LAK on r2SCAN geometries predicts that an O atom (bonded to 1 Ga and 3 Zn; to 1 Ga and 2 Zn without the defect; 3.57 Å from the defect) at an O vacancy holding one H (charge +1; as H on metal; the missing O was bonded to 2 Ga and 1 Zn; nearest metals Zn at 2.0 Å, Ga at 2.5 Å, Ga at 3.3 Å, In at 3.6 Å and In at 3.7 Å) in low-density a-InGaZnO4 (ρ = 4.75 g/cm³) (remark: such values missed their lab check; a learned potential made the glass; includes a lasting rearrangement of the glass; the sign means little, as η is near 1) has a nuclear quadrupole coupling constant C_Q of ¹⁷O of 3.52 MHz.